First-principles data

Ta₂InBiY₂O₁₂ (P2/c) / r²SCAN / D_calc: 7.72 g/cc / cohesive energy: 6.29 eV per atom
Al₃Zr₆Hf₂Y (P4mm) / r²SCAN / D_calc: 6.96 g/cc / E_hull (compound itself excluded from the hull): 64 meV atom⁻¹ / cohesive energy: 5.39 eV per atom / N(E_F): 0.86 per eV per atom
CoNb₂B₂ (P4/mbm) / r²SCAN / D_calc: 7.81 g/cc / E_hull (compound itself excluded from the hull): 18 meV atom⁻¹ / cohesive energy: 6.66 eV per atom / N(E_F): 0.31 per eV per atom
La₂NBr (R3̄m) / r2SCAN+rVV10 / D_calc: 6.69 g/cc / E_hull (compound itself excluded from the hull): 7 meV atom⁻¹ / cohesive energy: 5.42 eV per atom / N(E_F): 0.27 per eV per atom
AlFeNa₂O₄ (P4₁) / r2SCAN+U / D_calc: 3.04 g/cc / E_hull (compound itself excluded from the hull): 23 meV atom⁻¹
Ir₆ZrEr (P4/mmm) / r²SCAN / D_calc: 18.59 g/cc / E_hull (compound itself excluded from the hull): 71 meV atom⁻¹ / N(E_F): 0.95 per eV per atom
Cu₂Zr₂La₂O (I4/mmm) / r²SCAN / D_calc: 6.92 g/cc / E_hull (compound itself excluded from the hull): -7 meV atom⁻¹ / cohesive energy: 5.25 eV per atom / N(E_F): 0.40 per eV per atom
Mg2Ir2B (Immm) / r²SCAN / D_calc: 10.20 g/cc / E_hull (compound itself excluded from the hull): -81 meV atom⁻¹ / cohesive energy: 5.34 eV per atom / N(E_F): 0.22 per eV per atom
β-zirconium monosilicide / GGA-PBEsol / D_calc: 5.75 g/cc / E_hull (compound itself excluded from the hull): -100 meV atom⁻¹ / N(E_F): 0.25 per eV per atom; vs measured: ZrSi (FeB type, Pnma): density = 5.65 g/cm³ (x-ray)
TaVC (P3m1) / r²SCAN / D_calc: 10.92 g/cc / E_hull (compound itself excluded from the hull): 58 meV atom⁻¹ / cohesive energy: 7.32 eV per atom / N(E_F): 0.30 per eV per atom
Re₄Ti₃Zr (Im3̄m) / GGA-PBEsol / D_calc: 13.23 g/cc / E_hull (compound itself excluded from the hull): 110 meV atom⁻¹ / N(E_F): 0.69 per eV per atom
BeCuLaSi₂S₇ (P3₁) / r²SCAN / D_calc: 3.29 g/cc / E_hull (compound itself excluded from the hull): 110 meV atom⁻¹ / cohesive energy: 4.55 eV per atom